Q: What does HSE06 give for PdCuTe4 in P2/m?
A: The near-Fermi-level density of states (DOS, window half-width ≈ 0.4 eV) is 0.443 states/eV per atom.

Task: estimate the HISS+SOC result for the (010) face of Ca2CdSb2 in Pnma, orthorhombic (6.9 Å film) (remark: doubtful: it includes the strain energy of another functional's geometry).
Answer: surface formation energy 0.9 J/m^2

Task: estimate the LDA result for the point defect Cd_Ag in gamma-CuTi-type AgTi (1 in 16) (remark: doubtful: it includes the strain energy of another functional's geometry).
Answer: substitution energy -0.1 eV

Task: estimate the r2SCAN+SOC result for the (010) surface of Sc5Bi in Cmmm (20.9 Å film).
Answer: near-Fermi-level density of states (DOS, window half-width ≈ 0.2 eV) 1.823 states/eV per atom

Task: estimate the r2SCAN result for Cd5S2Se4Zn in P31m, trigonal.
Answer: unit cell dimension a 7.314 Å and lattice constant c 6.901 Å

Q: What does SevenNet-0+D3(BJ) (machine-learned potential) give for a neutral Rb-on-Cs antisite in CsRbTe in P4/nmm (24-atom cell, from the pure elements)?
A: The formation enthalpy is 0.1 eV.

Q: What does PET-OMAD-S (machine-learned potential) give for In3PdRu2Sc3 in P-62m, hexagonal?
A: The elastic constant C44 is 49.09 GPa, the VRH Poisson's ratio is 0.379, the longitudinal wave speed cL in a polycrystal is 4.467 km s⁻¹, the speed of sound (shear waves, polycrystal) is 1.970 km s⁻¹ and the Debye temperature from elastic wave velocities is 250.4 K.

Q: What does r2SCAN give for the (10-10) face of AuCa6Sb2 in P-62m, hexagonal (21.3 Å film)?
A: The vacuum work function is 2.7 eV.

Q: What does optB88-vdW give for the point defect Cl_Se in lead diselenide in I4/mcm, tetragonal (1 in 16) (remark: doubtful: it includes the strain energy of another functional's geometry)?
A: The substitution energy is -0.6 eV.

Q: What does WC give for Na2MgZrSe4 in P2/m (remark: doubtful: it includes the strain energy of another functional's geometry)?
A: The E_form is -1.3 eV per atom.

Task: estimate the LDA result for an isolated sheet of InSSb in C2/m, monoclinic (4 layers).
Answer: cleavage energy Ecl 0.2 J/m^2

Q: What does MACE-MPA-0 (machine-learned potential) give for the (100) face of N3Sc2Y in P21/m, monoclinic (5.6 Å film)?
A: The surface formation energy is 2.5 J/m^2.